Calculated properties

crystal; case; functional; remark; result
pair of neutral C and Rb atoms in vacuum; lowest electronic state found, relative to the separated-atom limit; scalar-relativistic Hartree-Fock; not checked against measurements; "interaction energy (1.5 Å apart) 7.393 eV; interaction energy (1.6 Å apart) 5.581 eV; interaction energy (1.8 Å apart) 2.954 eV; interaction energy (2 Å apart) 0.733 eV; interaction energy (2.2 Å apart) -0.563 eV"
pair of neutral Al and Cl atoms in vacuum; lowest electronic state found, relative to the separated-atom limit; scalar-relativistic CCSD(T); not checked against measurements; "interaction energy (0.4 Å apart) 1082.9 eV; interaction energy (0.45 Å apart) 799.2 eV; interaction energy (0.5 Å apart) 588.6 eV; interaction energy (0.6 Å apart) 336.3 eV; interaction energy (0.7 Å apart) 206.4 eV; interaction energy (0.8 Å apart) 134.3 eV"
an isolated pair of neutral As and Xe atoms; lowest electronic state found, relative to the separate atoms; scalar-relativistic r²SCAN; not checked against measurements; "interaction energy (0.7 Å apart) 873.4 eV; interaction energy (0.8 Å apart) 533.0 eV; interaction energy (0.9 Å apart) 331.6 eV; interaction energy (1 Å apart) 214.4 eV; interaction energy (1.1 Å apart) 143.6 eV; interaction energy (1.2 Å apart) 98.47 eV"
an isolated pair of neutral He and Os atoms; lowest electronic state found, relative to the separate atoms; scalar-relativistic ωB97M-V; "not checked against measurements; lacks spin-orbit coupling, which matters here"; "interaction energy (2 Å apart) 0.712 eV; interaction energy (2.2 Å apart) 0.461 eV; interaction energy (2.4 Å apart) 0.287 eV; interaction energy (2.6 Å apart) 0.170 eV; interaction energy (2.8 Å apart) 0.096 eV; interaction energy (3 Å apart) 0.051 eV"
pair of neutral Be and Y atoms in vacuum; lowest electronic state found, relative to the separated-atom limit; scalar-relativistic ωB97M-V; not checked against measurements; "interaction energy (0.8 Å apart) 92.09 eV; interaction energy (0.9 Å apart) 60.00 eV; interaction energy (1 Å apart) 39.05 eV; interaction energy (1.1 Å apart) 25.58 eV; interaction energy (1.2 Å apart) 17.06 eV; interaction energy (1.3 Å apart) 11.72 eV"
an isolated pair of neutral Na and Fe atoms; lowest electronic state found, relative to the separate atoms; scalar-relativistic r²SCAN; not checked against measurements; "interaction energy (1 Å apart) 51.65 eV; interaction energy (1.1 Å apart) 32.62 eV; interaction energy (1.2 Å apart) 20.80 eV; interaction energy (1.3 Å apart) 13.69 eV; interaction energy (1.4 Å apart) 8.981 eV; interaction energy (1.5 Å apart) 5.841 eV"
pair of neutral Os and Bi atoms in vacuum; lowest electronic state found, relative to the separated-atom limit; scalar-relativistic Hartree-Fock; not checked against measurements; "interaction energy (0.45 Å apart) 8223.7 eV; interaction energy (0.5 Å apart) 5709.3 eV; interaction energy (0.6 Å apart) 2986.7 eV; interaction energy (0.7 Å apart) 1682.5 eV; interaction energy (0.8 Å apart) 991.3 eV; interaction energy (0.9 Å apart) 606.1 eV"
pair of neutral He and Rh atoms in vacuum; lowest electronic state found, relative to the separated-atom limit; scalar-relativistic r²SCAN; not checked against measurements; "interaction energy (0.3 Å apart) 799.7 eV; interaction energy (0.35 Å apart) 557.7 eV; interaction energy (0.4 Å apart) 393.9 eV; interaction energy (0.45 Å apart) 282.0 eV; interaction energy (0.5 Å apart) 205.0 eV; interaction energy (0.6 Å apart) 113.3 eV"
pair of neutral S and Sb atoms in vacuum; lowest electronic state found, relative to the separated-atom limit; scalar-relativistic ωB97M-V; not checked against measurements; "interaction energy (0.25 Å apart) 8599.1 eV; interaction energy (0.3 Å apart) 5744.4 eV; interaction energy (0.35 Å apart) 3941.1 eV; interaction energy (0.4 Å apart) 2766.0 eV; interaction energy (0.45 Å apart) 2003.7 eV; interaction energy (0.5 Å apart) 1494.5 eV"
pair of neutral Be and C atoms in vacuum; lowest electronic state found, relative to the separated-atom limit; scalar-relativistic MP2; not checked against measurements; "interaction energy (0.6 Å apart) 48.17 eV; interaction energy (0.7 Å apart) 31.49 eV; interaction energy (0.8 Å apart) 20.52 eV; interaction energy (0.9 Å apart) 12.84 eV; interaction energy (1 Å apart) 7.676 eV; interaction energy (1.1 Å apart) 3.939 eV"
pair of neutral Ne and Rb atoms in vacuum; lowest electronic state found, relative to the separated-atom limit; scalar-relativistic LDA; not checked against measurements; interaction energy (3 Å apart) -0.010 eV
pair of neutral P and Ga atoms in vacuum; lowest electronic state found, relative to the separated-atom limit; scalar-relativistic CCSD(T); not checked against measurements; "interaction energy (0.2 Å apart) 8831.1 eV; interaction energy (0.25 Å apart) 5521.5 eV; interaction energy (0.3 Å apart) 3592.0 eV; interaction energy (0.35 Å apart) 2414.8 eV; interaction energy (0.4 Å apart) 1687.4 eV; interaction energy (0.45 Å apart) 1223.3 eV"
pair of neutral N and Ru atoms in vacuum; lowest electronic state found, relative to the separated-atom limit; scalar-relativistic ωB97M-V; not checked against measurements; "interaction energy (0.45 Å apart) 846.7 eV; interaction energy (0.5 Å apart) 628.6 eV; interaction energy (0.6 Å apart) 351.8 eV; interaction energy (0.7 Å apart) 191.4 eV; interaction energy (0.8 Å apart) 102.3 eV; interaction energy (0.9 Å apart) 53.67 eV"
pair of neutral Br and Xe atoms in vacuum; lowest electronic state found, relative to the separated-atom limit; scalar-relativistic MP2; not checked against measurements; "interaction energy (2.4 Å apart) 1.416 eV; interaction energy (2.6 Å apart) 0.584 eV; interaction energy (2.8 Å apart) 0.214 eV; interaction energy (3 Å apart) 0.055 eV"
an isolated pair of neutral Mg and Ga atoms; lowest electronic state found, relative to the separate atoms; scalar-relativistic ωB97M-V; not checked against measurements; "interaction energy (1.8 Å apart) 4.121 eV; interaction energy (2 Å apart) 1.934 eV; interaction energy (2.2 Å apart) 0.753 eV; interaction energy (2.4 Å apart) 0.150 eV; interaction energy (2.6 Å apart) -0.130 eV"
pair of neutral C and Br atoms in vacuum; lowest electronic state found, relative to the separated-atom limit; scalar-relativistic Hartree-Fock; not checked against measurements; "interaction energy (0.125 Å apart) 9940.1 eV; interaction energy (0.15 Å apart) 7161.1 eV; interaction energy (0.2 Å apart) 4102.2 eV; interaction energy (0.25 Å apart) 2616.4 eV; interaction energy (0.3 Å apart) 1797.3 eV; interaction energy (0.35 Å apart) 1250.0 eV"